Computed values

Ru–Te pair (neutral atoms, isolated), lowest electronic state found, classical scattering, repulsive part of the potential, Ru projectile on a stationary Te target, lab-frame energy by scalar-relativistic r2SCAN (remark: not checked against measurements) -> cross-section for nuclear stopping at an energy of 179 eV 476 eV Å², cross-section for nuclear stopping at an energy of 538 eV 926 eV Å², cross-section for nuclear stopping at an energy of 1792 eV 1720 eV Å², cross-section for nuclear stopping at an energy of 5376 eV 2810 eV Å²
the reaction Ir(EtCp)(chd)* → Ir(chd)* + (EtCp)* on Ir(111) precovered with 1.2 (EtCp) per nm², 1.61 nm² cell, chd: 1,3-cyclohexadiene by r2SCAN+rVV10//rev-vdW-DF2 (remark: the same calculation in rev-vdW-DF2 missed its lab check on clean surfaces' barriers; DFT didn't follow the whole path; the saddle is mainly another motion than the bond's breaking) -> intrinsic activation energy of the surface step, from the adsorbed reactant 0.64 eV
SiO2/Si(001) structure after nitridation, Si atom (bonded to 1 F at 1.58 Å and 3 O at 1.61 Å; bonded to the added F; 5.7 Å into the amorphous SiO2 from the interface) at a Si dangling bond (backed by three O) with added F (charge 0; 5.6 Å into the amorphous SiO2 from the interface) in a stack by PBEsol ΔSCF on HSE06 geometries (remark: atoms' shifts narrowly missed their lab check; one small model of the interface; the frozen core made Si's shifts 12% too large in test molecules) -> Si 2p core-level shift relative to the same atom in the defect-free structure 0.95 eV, initial-state contribution to the Si 2p core-level shift relative to the same atom without the defect 0.74 eV, final-state (screening) contribution to the Si 2p binding energy shift relative to the same atom in the defect-free structure 0.21 eV
Na dopant on the Pb sublattice at the (100)-plane 180° domain wall in tetragonal PbTiO3, film lattice parameters a and b pinned to SrTiO3, defect charge -1, on site (0, 0, 0) of the non-polar prototype cell, one defect in every 65 Å² of wall plane, wall held planar throughout its motion by r2SCAN on r2SCAN+rVV10 geometries (remark: not checked against measurements) -> domain-wall motion barrier without the defect, for the same wall area 0.331 eV
tetragonal (P42/nmc) Hf0.5Zr0.5O2 with Y on 12.5% of the cation sites, Ti on 6.25% of the cation sites and compensating vacancies on 3.12% of the O sites, stress-free, one quasi-random Hf13Zr13Y4Ti2O62 cell by r2SCAN+rVV10 (remark: the tetragonal cell is distorted, and is tetragonal only on average) -> density 7.629 g/cm3, effective frequency of the polar phonons 238 1/cm
CCN adsorbed on Al-terminated RuAl(100) by rev-vdW-DF2 -> adsorbate net charge from Bader charge analysis -2.16 e, adsorbate-induced work function change, one adsorbate per 1.07 nm² 0.77 eV, harmonic ν_max of the adsorbate 1881 1/cm
B-Ta2O5, Cr in an interstitial position (Cr_i) by HSE (remark: a lower state may be missing; this method missed its lab check on levels) -> spectral width of the emission at room temperature (e⁻ capture, initial q = +4) 0.77 eV
2H-MoS2, C-for-S substitution (CS), 2H polytype, at the measured lattice, charge -2, atom: S with 3 Mo at 2.42 Å and 1 C at 2.76 Å, 2.8 Å from the defect by PBEsol ΔSCF on r2SCAN geometries (remark: such values missed their lab check, which had only other elements) -> S 2p binding energy shift with respect to the pristine bulk -1.08 eV